PET-OMat-S (machine-learned potential) gives a (110) slab of Ru2PtNi2Al5 (P4/mmm, no. 123) (8.5 Å thick film) an E_surf of 1.62 J m-2.

PBE gives a (110) slab of VGeSi (F222, no. 22) (6.1 Å thick film) an E_surf of 1.43 J m-2.

rev-vdW-DF2 predicts that a (010) slab of Al4P3As (Cm, no. 8) (7.8 Å thick film) (remark: doubtful: it includes the strain energy of another functional's geometry) has an E_surf of 1.02 J m-2.

r²SCAN predicts that a (11-20) slab of Al5PAs3Sb (R3m, no. 160) (6.1 Å thick film) has an E_surf of 0.83 J m-2.

PBEsol predicts that the (11-20) surface of Nb2CN (R-3m) (7.9 Å film) (remark: doubtful: it includes the strain energy of another functional's geometry) has an E_surf of 3.03 J m-2.

r²SCAN predicts that the (110) surface of NbW4 (I4/mmm) (9.0 Å film) has an E_surf of 3.29 J m-2.

PBEsol gives a (110) slab of D03 Fe3Ga (Fm-3m, no. 225) (8.0 Å thick film) an E_surf of 2.22 J m-2.

LDA gives the (110) surface of fluorite-type Al2Cu (Fm-3m) (8.1 Å film) (remark: doubtful: it includes the strain energy of another functional's geometry) an E_surf of 1.56 J m-2.

MACE-MPA-0 (machine-learned potential) gives a (010) slab of FeCoAs2 (Pmn2_1, no. 31) (15.6 Å thick film) an E_surf of 1.74 J m-2.

PBEsol predicts that a (010) slab of HfTiS4 (Cmmm, no. 65) (8.4 Å thick film) has an E_surf of 0.26 J m-2.

PBEsol predicts that a (101) slab of Th2Al (I4/mcm, no. 140) (6.7 Å thick film) has an E_surf of 1.40 J m-2.

PBE gives a (110) slab of rock-salt lead selenide (Fm-3m, no. 225) (19.8 Å thick film) an E_surf of 0.35 J m-2.

LDA gives a (11-20) slab of CuPt-type Ga2AsSb (6.4 Å thick film) (remark: doubtful: it includes the strain energy of another functional's geometry) an E_surf of 0.71 J m-2.

r²SCAN predicts that the (100) surface of LaAuAl3 (I4mm) (8.8 Å film) (remark: doubtful: it includes the strain energy of another functional's geometry) has an E_surf of 1.34 J m-2.

MACE-MPA-0 (machine-learned potential) predicts that a (001) slab of Ni2GeSi (P2_1/m, no. 11) (5.7 Å thick film) has an E_surf of 1.29 J m-2.

r²SCAN gives a (100) slab of CoPtSi2 (Pmn2_1, no. 31) (10.3 Å thick film) (remark: doubtful: it includes the strain energy of another functional's geometry) an E_surf of 2.10 J m-2.

PBE predicts that a (001) slab of yttrium niobate (P2/c, no. 13) (5.3 Å thick film) (remark: doubtful: it includes the strain energy of another functional's geometry) has an E_surf of 0.79 J m-2.

PBE predicts that a (001) slab of Pt2NiTe3 (C2/m, no. 12) (7.6 Å thick film) (remark: doubtful: it includes the strain energy of another functional's geometry) has an E_surf of 0.46 J m-2.

PBE predicts that a (100) slab of PdCu5 (C2/m, no. 12) (12.7 Å thick film) has an E_surf of 1.42 J m-2.

PBEsol gives a (100) slab of GeSnO4 (Cmmm, no. 65) (9.8 Å thick film) (remark: doubtful: it includes the strain energy of another functional's geometry) an E_surf of 1.24 J m-2.

PBE gives the (11-20) surface of CdHgSTe (R3m) (8.9 Å film) an E_surf of 0.10 J m-2.

PBE gives a (001) slab of CrMnAlSb (P2_1, no. 4) (9.9 Å thick film) an E_surf of 0.93 J m-2.

PET-OMat-S (machine-learned potential) predicts that the (11-20) surface of TaAs (P-6m2) (11.8 Å film) has an E_surf of 1.75 J m-2.

PBEsol predicts that the (10-10) surface of Nb2C (P-3m1) (13.6 Å film) (remark: doubtful: it includes the strain energy of another functional's geometry) has an E_surf of 3.35 J m-2.

SevenNet-0+D3(BJ) (machine-learned potential) gives a (11-20) slab of MgZnO2 (P3m1, no. 156) (6.5 Å thick film) an E_surf of 1.44 J m-2.

r²SCAN gives a (010) slab of HfTi3N2 (Amm2, no. 38) (3.5 Å thick film) an E_surf of 2.37 J m-2.

PBEsol predicts that a (101) slab of Cu2TlSe2 (I4/mmm, no. 139) (11.0 Å thick film) has an E_surf of 0.40 J m-2.

revPBE predicts that the (10-10) surface of LiAg (P63/mmc) (7.6 Å film) (remark: doubtful: it includes the strain energy of another functional's geometry) has an E_surf of 0.56 J m-2.

SevenNet-0 (machine-learned potential) gives a (10-10) slab of manganese bismuth (P6_3/mmc, no. 194) (14.9 Å thick film) an E_surf of 0.61 J m-2.

PBE predicts that a (100) slab of titanium orthosilicate (Cmmm, no. 65) (6.2 Å thick film) (remark: doubtful: it includes the strain energy of another functional's geometry) has an E_surf of 0.34 J m-2.

PBE gives a (11-20) slab of Al4PBi2Sb (P3m1, no. 156) (4.3 Å thick film) an E_surf of 0.32 J m-2.

PBEsol gives a (110) slab of MnCoAl2 (P4/mmm, no. 123) (4.0 Å thick film) an E_surf of 2.29 J m-2.